## gaseous RuCl(CO)4, name: tetracarbonylchlororuthenium
ωB97M-V//ωB97X-D3(BJ) results
r_rms (ionized orbital, vertical ionization): 1.8 Å

## the aqueous cleavage of the Si-N bond of Si(NH2)2(OH)-NH2 (a cluster model of silicon nitride) by acid hydrolysis with H3O⁺, 3 further explicit waters, etchant at 1 mol/L, associative path
ωB97M-V/SMD//B3LYP-D4 results
remark: this method missed its lab check
electronic energy of the reactant complex relative to the isolated reactants: -92.3 kJ mol⁻¹
relative electronic energy of TS1 (Si–O bond forming, separated reactants = 0): -76.0 kJ mol⁻¹
electronic energy change from the isolated reactants to transition state 2 (3 transfers of hydrogen): -83.7 kJ mol⁻¹
E_elec rel. to isolated reactants (2nd intermediate, adduct): -171.7 kJ mol⁻¹
electronic energy of TS3 (Si-N bond cleavage) relative to the separated reactants: -120.8 kJ mol⁻¹
relative electronic energy of the product complex (separated reactants set to zero): -208.1 kJ mol⁻¹

## one arsenic atom incorporated in delta-phase Ni2Si at the nickel lattice site 0.7 Å below the (100) surface terminated by nickel, axes b < a < c, As relaxes off the site
r2SCAN+rVV10 on rescaled rev-vdW-DF2 geometries results
remark: the same calculation in rev-vdW-DF2 missed its lab check on pure metals; reference state: a host atom moved far off its site
E_seg (vs. equivalent site 3.8 Å deep, negative when this site is preferred): -1.80 eV

## single Al_Si defect in the first atomic layer of TiSi(210) (Si/Ti termination), axes b < c < a
rev-vdW-DF2 results
remark: this method missed its lab check on pure metals
substitutional formation energy E_form (Al supplied by solid aluminum, Si removed to solid silicon): 1.03 eV
E_seg (vs. equivalent site 5.0 Å deep, negative when this site is preferred): 0.10 eV

## (0001) surface of β-Si3N4 covered by 6.0 NH2 and 6.0 NH per nm², reaction N-H* + N-SiH2Cl* → (N)2SiH2* + HCl (later ligand exchange; following N-H* + SiH2Cl2 → N-SiH2Cl* + HCl; the grafted Si is bonded to one NH of the surface), 1.50 nm² cell
ωB97M-V//r2SCAN+rVV10 results
remark: not checked against measurements; may be largely strain; other bonds change too
energy of reaction to the separated products: 1.86 eV
ΔE_rxn (adsorbed products, before desorption): 0.92 eV
desorption energy of the volatile product: 0.94 eV

## tBuOH adsorbed on Ru(0001), with a full layer of H in fcc hollows, coverage 0.99 per nm², intact
r2SCAN+rVV10 results
total Bader charge summed over the adsorbate atoms, net of nuclear charge: 0.00 e
adsorbate-induced work function change: -0.57 eV

## tetragonal (P42/nmc) ZrO2 with N on 3.12% of the anion sites and F on 3.12% of the anion sites, stress-free, Zr32O60N2F2 cell
r2SCAN+rVV10 results
average effective coordination number of F: 2.5
average bond length of F: 2.214 Å

## GaSb (No. 216), glide on (111) with slip vector 1/2[1-10], in the shuffle set, with 10×10²⁰ free holes per cm³
r²SCAN results
remark: not checked against measurements
unstable SFE with out-of-plane relaxation only: 1029 mJ/m²
fractional slip displacement at the energy maximum, relaxed only along the plane normal: 0.5
ideal shear strength (atoms relaxed only normal to the slip plane): 8.22 GPa

## antipolar Pbca-HfO2 with 3.12% of the host cations replaced by strontium and 1.56% of the oxygen sites left vacant to compensate, clamped to the polar phase's (001) plane at -1% biaxial strain, in its own lowest orientation, one quasi-random Hf31SrO63 cell
HSE06 on r2SCAN+rVV10 geometries results
remark: not checked against measurements
energy relative to the polar orthorhombic Pca2_1 film: -21.5 meV per formula unit

## wurtzite AlN (P63mc), interstitial Co
HSE06 results
r_min(Co–N), charge state q = +3: 2.02 Å
r_min(Co–N), charge state q = +2: 2.01 Å
r_min(Co–N), charge state q = +1: 2.06 Å
r_min(Co–N), charge state q = 0: 1.87 Å
r_min(Co–N), charge state q = -1: 1.94 Å

## a free-standing (01-11) film of 6 cation layers cut from hexagonal (P-3m1) La2O3, indexed on a 3.9 × 3.9 × 6.1 Å cell, 2×1 cell, with 3 H2O taken up on each face per 55 Å² cell
r2SCAN+rVV10 results
remark: not checked against measurements
mean surface M–(μ_3-O) bond distance: 2.33 Å
average Bader charge of 3-fold coordinated surface O: -1.35 e
mean surface M–(μ_4-O) bond distance: 2.39 Å
average Bader charge of 4-fold coordinated surface O: -1.36 e
mean surface M–(μ_5-O) bond distance: 2.59 Å
average Bader charge of 5-fold coordinated surface O: -1.39 e

## bare Si(100), with buckled dimers (p(2×2)), Cl atom (bonded to Si of the surface; one of 2 alike) of reacted GeCl4 (split into Cl2Ge (on Si) and 2 × Cl (on Si)), coverage 0.85 per nm²
r2SCAN ΔSCF on r2SCAN+rVV10 geometries results
remark: not checked against measurements; other products may be lower
Cl 2p3/2 XPS chemical shift referenced to the Cl atom bonded to Ge in the free GeCl4 molecule: -2.32 eV
Cl 2p3/2 XPS shift due to initial-state effects, relative to Ge-bound Cl in GeCl4 vapor: -0.44 eV
final-state term of ΔBE(Cl 2p3/2) vs. gas-phase GeCl4 (reference Cl bonded to Ge): -1.88 eV

## hydroxylated monoclinic HfO2(-111) with terminal and bridging OH densities of 2.3 and 2.3 nm⁻² respectively, band of the bend of OH bonded to two Hf (the 3rd highest in wavenumber of 5 such; one mode per cell) at the reacting site before the step O-H* + O-HfCl3* → (O)2HfCl2* + HCl (earlier: HfCl4 binds at O-H and loses Cl as HCl), 1.3 nm² cell
PBEsol results
remark: not checked against measurements
IR intensity per cell from the dynamic dipole normal to the surface: 67 km/mol

## amorphous In-Ga-Zn-O (In:Ga:Zn = 2:1:2), O atom (bonded to 1 Ga and 3 Zn; 2.88 Å from the defect) at an O vacancy holding one H (charge -1; as H on metal; the missing O was bonded to 1 In, 1 Ga and 2 Zn; nearest metals Ga at 1.5 Å, In at 1.9 Å, Zn at 2.2 Å, In at 3.0 Å and In at 3.6 Å)
HSE06 on r2SCAN geometries results
remark: such values missed their lab check; a learned potential made the glass; metals trap two of the electrons, and in HSE06 such forms are almost never as stable as charge +1
¹⁷O C_Q: -2.91 MHz

## the gas-phase dissociation TiCl(OH)2⁻ → TiCl(OH) + OH⁻
ωB97M-V//ωB97X-D3(BJ) results
remark: not checked against measurements; a ground state's spin is unsure
dissociation energy (T = 0 K): 3.95 eV

## reaction TeH(CF3)(g) + e⁻ → TeH⁺(g) + CF3(g) + 2e⁻
r2SCAN-D4//ωB97X-D3(BJ) results
remark: not checked against measurements
thermochemical threshold Eth(0 K): 11.08 eV